Computed values

| formula | symmetry | functional | remark | result | experiment |
|---|---|---|---|---|---|
| hexagonal CrTe | - | r²SCAN | not the ground state | density of states within about 0.2 eV of the Fermi level 1.117 states/eV per atom; mean Fermi velocity 3.105 10⁵ m/s; largest spin moment on one atom 3.721 μB | ordered moment = 2.45 μB (NiAs type, for Cr) |
| LaGaAl2O6 | R3, no. 146 | GGA-PBE | without LO-TO splitting | highest zone-center phonon 698 cm⁻¹ | - |